{"compound": "AgSc5Se8 (silver scandium selenide)", "space_group": "F-43m", "method": "r2SCAN+rVV10", "shear modulus [GPa]": 17.6, "Young's modulus (Y) [GPa]": 48.6, "Poisson's ratio": 0.38, "crystal density [g cm⁻³]": 4.57, "bulk modulus (K) [GPa]": 66.7, "Ranganathan–Ostoja-Starzewski anisotropy index": 0.69}